When a Cl atom (in Cl5W; bonded to W; Cl-W 2.34 Å) of reacted WCl6 (split into Cl5W (on Hf and O) and Cl (on Hf)) on amorphous HfO₂ bearing 6.7 OH groups per square nanometer (at a coverage of 0.84/nm²) is calculated with r2SCAN ΔSCF on r2SCAN+rVV10 geometries (remark: not checked against measurements; one small patch, and a learned potential made the glass; other products may be lower), the initial-state contribution to the Cl 2p3/2 core-level shift relative to Cl bonded to W in gas-phase WCl₆ is -1.61 eV.